Calculations on CsSrCl3 (space group Cmcm) with PBEsol+D3(BJ) (remark: doubtful: it relaxed to a cell whose proportions differ from the given one's by over 8%) yield a calculated electronic band gap of 5.25 eV.